Calculated properties

We ran transition-state theory on optB88-vdW//r2SCAN+rVV10 on the reaction [C4H9S]* + MoO2Br2 → Br* + [C4H9S]MoO2Br* at a full inhibitor layer of butanethiol (bound by BuSH → C4H9S* + ½ H2; 5.6 per nm²), less one molecule per cell, on clean TiN(100) surface (1.78 nm² cell, gas at 10 Pa) (remark: not checked against measurements; a higher saddle may lie on the way; from a constrained structure, not a true saddle; in the adsorbed product the ligand only bridges to the surface; its electronic state is in doubt; other bonds change too; the product can fall back, so it assumes a further step that takes 1 s; the reference layer relaxed to a lower form; the top may be a constrained point on the way into the layer; with estimated vibrations) and found that its log10(net TOF / s⁻¹) at 250 °C, without competing reactions is -3.0, its log10(net TOF / s⁻¹) at 400 °C, without competing reactions is -2.7 and its log10(net TOF / s⁻¹) at 550 °C, without competing reactions is -4.1.

When the gas-phase reaction Si(OMe)4 + HF → SiF(OMe)3 + MeOH is calculated with transition-state theory on ωB97M(2)//PBE0-D3(BJ) (remark: not checked against measurements; the barrier from the reactants' complex may be much higher), the log10(k′/s⁻¹), with k′ the pseudo-first-order rate constant at 100 Pa co-reactant and 200 °C is -4.0, the log10(k′/s⁻¹), with k′ the pseudo-first-order rate constant at 100 Pa co-reactant and 300 °C is -2.8 and the log10(k′/s⁻¹), with k′ the pseudo-first-order rate constant at 100 Pa co-reactant and 400 °C is -2.0.